When B_Cd in greenockite (cadmium monosulfide) (μi = μi(pure element) for every species) is calculated with r²SCAN+rVV10 with HSE06 band edges (remark: not checked against measurements), the midgap formation energy is 1.61 eV and the ground-state defect charge for EF − EV = Eg/2 is 1 e.

We ran PBE0-D3(BJ)//ωB97X-D3(BJ) on gaseous ZrF(OH) (name: fluoro(hydroxo)zirconium) (remark: not checked against measurements; a ground state's spin is unsure; not a one-electron transition, so may not be a spectrum's first strong band) and found that its IP_vert is 6.93 eV.

We ran DFT-HSE06 on the Vac_C–Vac_C pair in cubic diamond (carbon) (charge +1, spin 1/2, about Cs symmetry, nucleus: C with 4 C at 1.54 to 1.56 Å, 4.4 Å from the atom with the most spin) (remark: may be spin-contaminated) and found that its ¹³C hyperfine A-tensor eigenvalue closest to zero is -13.5 MHz, its intermediate-magnitude principal value of the ¹³C hyperfine tensor is -13.7 MHz, its ¹³C hyperfine tensor eigenvalue with the largest absolute value is -21.6 MHz and its core-polarization contribution to the ¹³C isotropic hyperfine coupling constant is 2.83 MHz.

We ran r²SCAN-D4//ωB97X-D3(BJ) on the gas-phase dissociative ionization e⁻ + BFBr → BF + Br⁺ + 2 e⁻ (remark: not checked against measurements) and found that its Eth (thermochemical, 0 K) is 14.38 eV.

We ran HSE06 on r²SCAN geometries on a Ga atom (bonded to 4 O at 1.83 to 1.91 Å) (the higher in coupling of 2 such) in a-InGaZnO4 at a low density of 5.24 g/cm³ (defect-free, melt-quenched sample 7) (remark: such values missed their lab check; a learned potential made the glass) and found that its ⁷¹Ga QCC (C_Q) is 10.7 MHz.

We ran PW6B95-D3(BJ)//ωB97X-D3(BJ) (ωB97X-V for some structures) on the reactant complex of the gas-phase oxidative addition Ru(cymene) + HCl → RuH(cymene)Cl (triplet; cymene: p-cymene) (remark: not checked against measurements) and found that its enthalpy change from the free reactants at 298 K is -44.6 kJ/mol.

We ran r²SCAN+rVV10 on a C atom (bonded to 3 H and C; the higher in binding energy of 2 such) of gaseous 2,4-dimethyl-1,3-pentadiene (Hdmpd) (isolated molecule) and found that its bonded C–H distance is 1.09 Å and its bond distance R(C–C) is 1.50 Å.

We ran DFT-HSE06 on an O vacancy (charge +1; the missing O was bonded to 4 In; nearest metals In at 2.0 Å, In at 2.3 Å, In at 2.4 Å, In at 2.8 Å and Zn at 3.7 Å) in a-In-Zn-O (cation ratio In:Zn = 2:1) (remark: not checked against measurements; a learned potential made the glass; the structure isn't a minimum in HSE06; it may ionize in a larger cell) and found that its energy with respect to the mean of the two adjacent charge states (positive means this state is never stable) is 0.30 eV.

We ran r²SCAN-D4//ωB97X-D3(BJ) on the MoBr(CO)4⁻ + Br dissociation channel of electron attachment to an isolated MoBr2(CO)4 molecule (remark: not checked against measurements) and found that its Eth (thermochemical, 0 K) is -1.12 eV.

We ran HSE06+rVV10 on r²SCAN+rVV10 geometries on 1T-PtSe2 monolayer, free-standing, with one top-side Se point vacancy and one Sc atom (remark: the same calculation in r2SCAN+rVV10 missed its lab check; a lower state that displaces an atom of the sheet isn't counted) and found that its E_sheet + E_free atom − E_sheet+atom at the most stable site is 6.16 eV and its lowest-energy-site energy with respect to an adatom on the pristine monolayer is -1.89 eV.

When (cyclopentadienyl)tris(dimethylamido)hafnium adsorbed on a full inhibitor layer of CF3COOH (bound by CF3COOH → C2OF3* + O* + ½ H2; 3.4 per nm²), less one molecule per cell, on bare (110) face of tungsten (A = 1.48 nm² per cell) is calculated with optB88-vdW//r²SCAN+rVV10 (remark: not checked against measurements), the energy of molecular adsorption, with negative values meaning bound is -1.55 eV.

When MoCl5 adsorbed on bare NiSi(010), in the setting Pnma, whose b is the shortest axis (1.13 nm² cell) is calculated with transition-state theory on optB88-vdW//r²SCAN+rVV10 (remark: not checked against measurements; the slab has a lower form), the Arrhenius E_des for intact molecular desorption at 250 °C is 3.74 eV, the log10 of the rate constant for non-dissociative desorption in s⁻¹ at 150 °C is -25.6, the log10 of the rate constant for non-dissociative desorption in s⁻¹ at 250 °C is -17.1, the log10 of the rate constant for non-dissociative desorption in s⁻¹ at 350 °C is -11.3 and the log10 of the rate constant for non-dissociative desorption in s⁻¹ at 450 °C is -7.2.

We ran HSE06 on r²SCAN geometries on an O atom (bonded to 2 Ga and 1 Zn; 1.90 Å from the defect) at interstitial H (charge +1; as a hydroxyl; nearest metals Ga at 2.3 Å, Ga at 2.4 Å, Ga at 2.5 Å, Ga at 2.5 Å and Ga at 3.1 Å) in a-Ga-Zn-O (cation ratio Ga:Zn = 5:1) (remark: such values missed their lab check; a learned potential made the glass) and found that its ¹⁷O quadrupole coupling constant (C_Q) is -4.79 MHz.

When wurtzite GaN with Si on 12.5% of the cation sites and compensating vacancies on 4.17% of the cation sites (stress-free, one quasi-random Ga40Si6N48 cell) is calculated with DFT-r2SCAN (remark: the same calculation in r2SCAN+rVV10 missed its lab check), the electronic dielectric constant in the basal plane is 5.16 and the optical dielectric constant along the c-axis is 5.32.

We ran PBEsol ΔSCF on r²SCAN geometries on F on O's site next to Zn on Sn's site in rutile SnO2 [P42/mnm] (charge -1, atom: F with 2 Sn at 2.10 to 2.13 Å, 1 Zn at 2.37 Å and 1 O at 2.67 Å, part of the defect) (remark: such values missed their lab check, which had only other elements) and found that its F 1s XPS chemical shift vs. F on the O site (q = +1) is -1.22 eV.

We ran ωB97M-V//ωB97X-D3(BJ) on the metathesis reaction Pt(CH2CHCH2)2 + SiH2Cl2 → Pt(CH2CHCH2)Cl + SiH2ClCH2CHCH2 in the gas phase and found that its Eckart transmission coefficient for the highest-energy transition state at 100 °C is 1, its Eckart transmission coefficient for the highest-energy transition state at 200 °C is 1, its Eckart transmission coefficient for the highest-energy transition state at 300 °C is 1 and its Eckart transmission coefficient for the highest-energy transition state at 400 °C is 1.